When BaLaTe<sub>2</sub> (R-3m, rhombohedral) (-1% biaxial strain in the (0001) plane) is calculated with HSEsol+SOC, the density of states within about 0.2 eV of the Fermi energy is 0.395 states/eV per atom, the average electron speed at the Fermi level is 6.428 10⁵ m/s, the total energy per atom referenced to zero strain is 1.255 meV/atom and the ⟨σ<sub>∥</sub>⟩ (tension positive) is -0.594 GPa. We ran PET-OMat-S (machine-learned potential) on Mn2RuAl3 (P4/mmm) and found that its V/N is 13.2 Å³/atom.